Crystal  Space group  Functional  Result
L12 Ni₃Cu  -  r2SCAN  nearest neighbours (Ni–Cu) 2.47 Å; nearest neighbours (Ni–Ni) 2.47 Å
VCr₃Al₂C₂  P3m1, no. 156  r2SCAN  states at the Fermi level 0.53 per eV per atom
Pu  P63/mmc  r2SCAN  interband ε2 (0.5 eV) 147; interband ε2 (0.75 eV) 95; interband ε2 (1 eV) 82; interband ε2 (1.25 eV) 62; interband ε2 (1.5 eV) 48; interband ε2 (2 eV) 30
HfGa7  Fm-3m  r2SCAN  elastic constant (C11) 114 GPa; elastic constant (C12) 65.7 GPa; elastic constant (C44) 10.3 GPa
Ba₃Au₄Al₄  I4̄3m, no. 217  r2SCAN  states at Fermi level with spin-orbit coupling 1.00 per eV per atom
Ca₅Pu₃N₈  R3̄m, no. 166  r2SCAN  states at Fermi level with spin-orbit coupling 0.21 per eV per atom
Zr₂TiInN  P4/mmm, no. 123  r2SCAN  mean Bader charge (Zr) 1.26 e; mean Bader charge (Ti) 1.03 e; mean Bader charge (In) -1.50 e; mean Bader charge (N) -2.04 e
MgAuO₂  P1̄, no. 2  r2SCAN  elastic constant (C24) 29.5 GPa; elastic constant (C25) -22.7 GPa; elastic constant (C26) -29.8 GPa; elastic constant (C34) 23.3 GPa; elastic constant (C35) -15.0 GPa; elastic constant (C36) -34.1 GPa
YFeF5  C2/c  r²SCAN+U  mean Bader basin volume (Y) 12.2 Å³; mean Bader basin volume (Fe) 10.3 Å³; mean Bader basin volume (F) 16.2 Å³
La₂Ga₃Ge  Pmm2, no. 25  r2SCAN  elastic constant (C44) 58.2 GPa; elastic constant (C55) 65.8 GPa; elastic constant (C66) 62.2 GPa
Sr₃YFe₂O₈  Cm, no. 8  r²SCAN+U shifted to the HSE06 gap  onset of direct absorption at 10 per μm 1.47 eV; direct absorption at 589 nm 35 per μm; efficiency of an ideal solar cell 0.5 μm thick by direct absorption 27.0 %
SrGeRuO6  P-31c  r2SCAN  shear modulus 39.5 GPa; Young's modulus 105 GPa; Poisson ratio 0.33; density 4.96 g/cm³; hydrostatic bulk modulus 96.1 GPa; universal anisotropy index 2.2
C₄H₂Cl₂N₄O₃  P2₁/c, no. 14  r²SCAN+rVV10  nearest neighbours (H–O) 0.97 Å; nearest neighbours (C–N) 1.27 Å; nearest neighbours (O–N) 1.35 Å; nearest neighbours (C–Cl) 1.71 Å
Tl₂Hg₂PdBr₈  C2/m, no. 12  r²SCAN+rVV10  mean Bader basin volume (Tl) 30.4 Å³; mean Bader basin volume (Hg) 23.8 Å³; mean Bader basin volume (Pd) 18.8 Å³; mean Bader basin volume (Br) 32.7 Å³
Li₃LaAs₂  P3̄m1, no. 164  r2SCAN  bulk modulus 54 GPa
Y₄Au₂O  P2₁/m, no. 11  r2SCAN  resistivity times mean free path along worst axis 37.5 ×10⁻¹⁶ Ω m²